When a neutral Al vacancy in T2-MgAl2C2 (P-3m1) (Al-rich) is calculated with r2SCAN meta-GGA, the ΔEf is 4.6 eV.

When the (010) surface of Sc4ZrN5 (Immm) is calculated with r2SCAN meta-GGA (remark: on (010), with the saddle 0.07 eV below the gas), the r²SCAN barrier height Eb for dissociative chemisorption of gaseous NH₃ is 0.00 eV.

When Rh₃BSb (P6₃/mmc) is calculated with r2SCAN meta-GGA, the lowest zone-center optical phonon frequency is -42 cm^-1 and the ω_max(Γ) without LO-TO splitting is 640 cm^-1.

When Ag₃Sn₂ (Cmce) is calculated with r2SCAN+rVV10, the net spin moment is 0.0 μ_B/atom.

We ran r2SCAN+rVV10 on Ga₂SiTe (I4̄2d) and found that its heat of formation is -0.2 eV atom⁻¹.

We ran r2SCAN meta-GGA on GdCo₂B₂C (I4/mmm) and found that its site magnetic moment (max.) is 6.91 μ_B, its volume magnetization μ0M is 0.00 T and its absolute DOS spin polarization at EF is 0.00 %.

We ran r2SCAN meta-GGA on TaTeS (P2/m) and found that its heat of formation is -0.8 eV atom⁻¹.

When CrPt₂ (P4/mmm) is calculated with r2SCAN meta-GGA, the average volume per atom is 15 Å3/atom.

We ran r2SCAN+U, at the ground state's structure on Rb₂NaYCl₆ (Fm3̄m) and found that its estimated depth of the Ce³⁺ 5d level below the conduction band edge is 1.26 eV.

We ran r2SCAN meta-GGA on RbCu₂I₃ (Pnma) and found that its average volume per atom is 35 Å3/atom.

We ran r2SCAN meta-GGA on Ti₄AlC₂ (Cmcm) and found that its density is 4.36 g/cc, its formation energy with respect to competing phases is 75 meV per atom, its cohesion energy is 6.08 eV atom⁻¹ and its electronic density of states at the Fermi level N(EF) is 0.44 per eV per atom.

We ran r2SCAN meta-GGA on the (011̄8) surface plane of LaY (R3m) and found that its surface energy σ is 0.9 J/m2.

When Ga₂GeTe₄ (I4̄) is calculated with HSE06 hybrid DFT, the valence-band Nv*K* at the HSE06 level is 5.3, the mh* in the lightest direction (HSE06) is 0.41 m₀, the maximum effective mass of holes over all directions with the HSE06 hybrid functional is 3.03 m₀, the smallest HSE06 direct gap between the top two valence bands near the band edge is 1.25 eV, the assured HSE06 complexity factor for holes is 5.3 and the assured valence-band density of states effective mass at the HSE06 level is 1.76 m₀.

We ran r2SCAN+rVV10 on In₂S₅ (C2/m) and found that its incompressibility is 36 GPa.

We ran r2SCAN meta-GGA on the (101̄) surface plane of K₈Ag₈Bi₇InCl₄₀ (P1̄) and found that its surface energy σ is 0.1 J/m2.

We ran the Bethe-Salpeter equation (on r2SCAN's bands) on sillenite-type Bi₁₂GeO₂₀ and found that its Bethe-Salpeter binding energy Eb of the first singlet exciton is 0.323 eV, its splitting between the lowest singlet and the lowest bright exciton is 0.000 meV, its E(first non-dark singlet) − E(S1) is 0.000 meV, its total oscillator strength of the first bright excitonic transition is 0.49 per nm³, its oscillator strength of the first bright exciton along its strongest polarization direction is 0.5 per nm³ and its exciton singlet–triplet splitting is 89.9 meV.

We ran r2SCAN meta-GGA on the (001) surface plane of La₂RhAu (P2₁/m) and found that its E_vac − EF is 2.3 eV.

We ran the study of doping limits (r2SCAN, against HSE06's band edges) on MgZnTi2O6 (R3) and found that its CBM energy minus n-type Fermi-level pinning energy is 0.74 eV and its p-type dopability limit above the valence band edge is 2.16 eV.

We ran HSE06+D3 on ZrOTe (P4/nmm) and found that its net spin moment is 0.0 μ_B/atom.

When the (101̄) surface plane of Fe₈Co₂Ga (C2/m) is calculated with r2SCAN meta-GGA, the E_vac − EF is 4.5 eV.

When the (203) surface of Hf2TaC3 (Pnma) is calculated with r2SCAN meta-GGA, the surface energy σ is 1.8 J/m2.

When Bi₈In₃Nb₄PO₂₈ (P2/m) is calculated with HSE06 hybrid DFT, the density is 8.01 g/cc and the formation energy with respect to competing phases is 165 meV per atom.

When VMoO2 (R-3m) is calculated with r2SCAN meta-GGA, the heat of formation is -1.5 eV atom⁻¹.

When the (112) surface plane of calcium tellurite (Pca2₁) is calculated with r2SCAN+rVV10, the surface energy σ is 0.6 J/m2.

We ran RPBE on the (110) surface of Pt5ZnAl2 (Cmmm) and found that its E_vac − EF is 4.4 eV.

We ran r2SCAN meta-GGA on the (325̄0) surface plane of Nb₇Ru₆B₈ (P6/m) and found that its E_vac − EF is 4.3 eV.

When Co on B's site in B4C (Cm) is calculated with the study of a defect (r2SCAN, against HSE06's band edges), the defect formation enthalpy at mid-gap EF under the growth conditions most favourable to the defect is 2.41 eV.

We ran r2SCAN meta-GGA on the (112) surface plane of BaGe(AsO₄)₂ (C2/m) and found that its surface energy σ is 0.7 J/m2.

We ran r2SCAN+rVV10 on Cu₂InBS₄ (I4̄) and found that its heat of formation is -0.5 eV atom⁻¹.

We ran G₀W₀@r2SCAN (with r2SCAN's spin-orbit coupling added) on Ba₃ZnON₂ (P4/mmm) and found that its smallest direct bandgap in single-shot GW (G₀W₀) with spin–orbit effects is 1.31 eV and its lowest direct bandgap relative to the fundamental bandgap (one-shot GW with spin-orbit interaction) is 0.00 eV.

When Ti₃₆F (P3̄m1) (no spin) is calculated with r2SCAN meta-GGA, the average volume per atom is 17 Å3/atom.

We ran r2SCAN+rVV10 on the (201̄) surface plane of Zr₂ON₂ (C2/m) and found that its electron affinity (semilocal DFT) is 4.17 eV and its semi-local DFT ionization potential (IP) is 6.30 eV.